Computed values

PBEsol ΔSCF on r2SCAN geometries gives a substitutional Hf impurity at the Al site (Hf_Al) in corundum (aluminum(III) oxide) (charge +1, atom: Al with 6 O at 1.83 to 2.02 Å, 2.8 Å from the defect) (remark: such values missed their lab check, which had only other elements) a change in aluminum 2p binding energy from its perfect-crystal value of 0.52 eV.

r2SCAN ΔSCF on HSE06 geometries gives an Al atom (bonded to 5 O at 1.76 to 1.97 Å; 1.9 Å from the defect's centre; 2.1 Å into the amorphous Al2O3 from the interface) at an O vacancy (charge 0; 0.2 Å into the amorphous Al2O3 from the interface) in a stack of Si(001) with an overlayer of Al2O3 (remark: atoms' shifts narrowly missed their lab check; one small model of the interface; includes a wider rearrangement of the stack; the frozen core made Al's shifts 12% off in test molecules) an Al 2p XPS peak shift toward higher binding energy from the average position inside the amorphous Al2O3 before the defect is introduced of -0.27 eV.

PBEsol ΔSCF on r2SCAN geometries predicts that an Al atom (bonded to 8 Ti at 2.75 to 3.11 Å and 2 Hf at 3.01 to 3.22 Å; in the electrode's outer plane) in a stack of amorphous HfO2 between Ti3AlC(001) electrodes (remark: atoms' shifts narrowly missed their lab check; one small model of the interface; the stack's own moments are left out; the frozen core made Al's shifts 12% off in test molecules) has an Al 2p core-level shift relative to the mean binding energy inside the electrode of -0.18 eV, an initial-state contribution to the Al 2p core-level shift relative to the mean line inside the electrode of -0.06 eV and a screening part of the Al 2p XPS chemical shift, measured from the mean peak position inside the electrode of -0.12 eV.

r2SCAN ΔSCF on HSE06 geometries gives an Al atom (bonded to 4 O at 1.75 to 1.80 Å; 3.2 Å from the defect's centre; 0.4 Å into the amorphous Al2O3 from the interface) at interstitial H (charge +1; 2.2 Å into the amorphous InGaZnO4 from the interface) in a stack of all-amorphous Al2O3-on-InGaZnO4 stack (remark: atoms' shifts narrowly missed their lab check; one small model of the interface; includes a wider rearrangement of the stack; the frozen core made Al's shifts 12% off in test molecules) an Al 2p XPS peak shift toward higher binding energy from the average position inside the amorphous Al2O3 before the defect is introduced of 0.31 eV.

HSE06 ΔSCF predicts that an Al atom (bonded to 3 O at 1.78 to 1.82 Å and 1 Al at 2.58 Å; 1.8 Å from the defect's centre; 1.9 Å into the amorphous Al2O3 from the interface at the Ga face (0001) of GaN) at an O vacancy (charge 0; 2.7 Å into the amorphous Al2O3 from the interface at the Ga face (0001) of GaN) in a stack of Al2O3/GaN(0001) stack (remark: atoms' shifts narrowly missed their lab check; one small model of the interface; the glass has partly ordered; the frozen core made Al's shifts 12% off in test molecules) has a change in the same atom's Al 2p binding energy on introducing the defect of -1.18 eV.

HSE06 ΔSCF predicts that an Al atom (bonded to 4 O at 1.73 to 1.80 Å; 2.4 Å from the defect's centre; 0.9 Å into the amorphous Al2O3 from the interface) at interstitial H (charge +1; 0.4 Å into the amorphous Al2O3 from the interface) in a stack of all-amorphous Al2O3-on-SiO2 stack (remark: atoms' shifts narrowly missed their lab check; one small model of the interface; the frozen core made Al's shifts 12% off in test molecules) has a change in the same atom's Al 2p binding energy on introducing the defect of 1.50 eV.

HSE06 ΔSCF predicts that an Al atom (bonded to 5 O at 1.83 to 1.91 Å; 4.2 Å into the amorphous Al2O3 from the interface at the Ga face (0001) of Al0.25Ga0.75N) in a stack of Al2O3 on Al0.25Ga0.75N(0001) (remark: atoms' shifts narrowly missed their lab check; one small model of the interface; the glass has partly ordered; the frozen core made Al's shifts 12% off in test molecules; includes this model's interface dipole) has a ΔEB(Al 2p) referenced to the average line position inside the Al0.25Ga0.75N of 1.01 eV.

HSE06 ΔSCF on r2SCAN geometries gives interstitial O in wurtzite AlN (P63mc) (charge -2, atom: Al with 1 O at 1.79 Å and 4 N at 1.96 to 2.01 Å, 1.8 Å from the defect) (remark: such values missed their lab check, which had only other elements) a change in aluminum 2p binding energy from its perfect-crystal value of -1.26 eV.

PBEsol ΔSCF on r2SCAN geometries gives an Al atom (bonded to 6 O at 1.88 to 2.05 Å; 3.9 Å into the amorphous Al2O3 from the electrode's outer plane) in a stack of amorphous Al2O3 between TaN(001) electrodes with 4.8 more O per nm² (remark: atoms' shifts narrowly missed their lab check; one small model of the interface; the stack has a lower, rebuilt form; the shift's zero is unsure by a few tenths of an eV; the frozen core made Al's shifts 12% off in test molecules) an Al 2p XPS chemical shift referenced to the average binding energy of amorphous Al2O3 sites 3 to 5.5 Å from the metal of 0.17 eV, an Al 2p BE shift excluding final-state screening, referenced to the mean line of the amorphous Al2O3 region 3 to 5.5 Å from the metal of 0.27 eV and a final-state contribution to the Al 2p core-level shift relative to the mean line in amorphous Al2O3 3 to 5.5 Å from the metal of -0.10 eV.

HSE06 ΔSCF gives an Al atom (bonded to 4 O at 1.75 to 1.81 Å; 2.1 Å from the defect's centre; 2.0 Å into the amorphous Al2O3 from the interface) at an O vacancy (charge +2; 1.2 Å into the amorphous Al2O3 from the interface) in a stack of amorphous Al2O3 layer on a bixbyite-structured In2O3(001) substrate (remark: atoms' shifts narrowly missed their lab check; one small model of the interface; the frozen core made Al's shifts 12% off in test molecules; not converged with the cell's size) a change in the same atom's Al 2p binding energy on introducing the defect of 1.17 eV.

PBEsol ΔSCF on HSE06 geometries predicts that an Al atom (bonded to 4 O at 1.81 to 2.27 Å, 2 C at 2.12 to 2.33 Å and 1 Si at 2.49 Å; 2.3 Å from the defect's centre; 0.8 Å into the amorphous Al2O3 from the interface at the C face (000-1) of 4H-SiC) at a C dangling bond (backed by three Si) (charge -1; 0.9 Å into the 4H-SiC from the interface at the C face (000-1) of 4H-SiC) in a stack of Al2O3/4H-SiC(0001) (remark: atoms' shifts narrowly missed their lab check; one small model of the interface; the frozen core made Al's shifts 12% off in test molecules) has an Al 2p XPS peak shift toward higher binding energy from the average position inside the amorphous Al2O3 before the defect is introduced of -1.15 eV, an initial-state component of the Al 2p binding-energy shift, referenced to the average peak position inside the pristine a-Al2O3 of -0.43 eV and an Al 2p CLS, screening part (ref. mean line inside defect-free a-Al2O3) of -0.72 eV.

r2SCAN ΔSCF on HSE06 geometries gives an Al atom (bonded to 5 O at 1.79 to 2.04 Å; 1.7 Å from the defect's centre; 2.0 Å into the amorphous Al2O3 from the interface) at an O vacancy (charge +2; 0.3 Å into the amorphous Al2O3 from the interface) in a stack of all-amorphous ZrO2-on-Al2O3 stack (remark: atoms' shifts narrowly missed their lab check; one small model of the interface; includes a wider rearrangement of the stack; atoms move off their sites; the defect has rebonded away from its first site; the frozen core made Al's shifts 12% off in test molecules; not converged with the cell's size) an Al 2p XPS peak shift toward higher binding energy from the average position inside the amorphous Al2O3 before the defect is introduced of 0.46 eV.